| Formula | Symmetry | Functional | Enthalpy of formation [eV per atom] |
|---|---|---|---|
| Cu3Hg2Be2Ga3Te10 | C2 | r2SCAN+rVV10 | -0.3 |
| Co2 Mn1 Sb2 Ta1 | No. 122 | DFT (r2SCAN) | -0.3 |
| Be7 Cd31 Ga2 S40 | No. 1 | r2SCANh | -0.9 |
| HfB12 (hafnium dodecaboride) | No. 225 | DFT (r2SCAN) | -0.2 |
| Co12 Cs1 Fe14 Ga4 | No. 123 | DFT (r2SCAN) | -0.1 |
| B1 Ge7 In7 O28 Sn1 | No. 1 | DFT (r2SCAN) | -1.8 |
| K3 Po3 Si1 | No. 15 | r2SCAN+rVV10 | -0.8 |
| Ir1 Mo3 O12 Sc1 | No. 148 | r2SCAN+U | -2.1 |
| RhAs2 (rhodium diarsenide) | No. 14 | DFT (r2SCAN) | -0.6 |
| Cd2 Sn7 Te10 | No. 160 | DFT (r2SCAN) | -0.3 |
| Ge1 N2 Sc1 Ti2 | No. 166 | DFT (r2SCAN) | -1.6 |
| Al2 C35 O1 Si34 | No. 25 | DFT (r2SCAN) | -0.3 |